First-principles data

According to DFT (PBEsol), tetragonal Fe2Co3Ni3 [P-4m2] (-0.8% (001) biaxial strain) has a lattice strain Δd/d0 of the (001) planes of 0.999 %. According to DFT (PBEsol), tetragonal ordered AlP0.2As0.8 [I-4] (-3% (001) biaxial strain) has a lattice strain Δd/d0 of the (001) planes of 2.949 %. According to DFT (PBEsol), tetragonal BaSrRuO4 [I4mm] (+1% (001) biaxial strain) has a lattice strain Δd/d0 of the (001) planes of -0.666 %. According to DFT (PBE), tetragonal ordered Sc0.5In0.25Ga0.25N [I4/mmm] (+3% (001) biaxial strain) has a lattice strain Δd/d0 of the (001) planes of -2.319 %. At the DFT (PBE) level, tetragonal Sr2TiNbO6 [P4/mmm] (-1% (001) biaxial strain) shows a lattice strain Δd/d0 of the (001) planes of 0.586 %. At the DFT (PBEsol) level, tetragonal Mg4CuSe5 [I4/mmm] (+0.75% (001) biaxial strain) shows a lattice strain Δd/d0 of the (001) planes of -0.463 %. At the DFT (PBEsol) level, tetragonal SnSi2Ge3 [I-4m2] (+2% (001) biaxial strain) shows a lattice strain Δd/d0 of the (001) planes of -1.663 %. At the DFT (PBE) level, α-CuInSe2 (+1% (001) biaxial strain) shows a lattice strain Δd/d0 of the (001) planes of -1.272 %.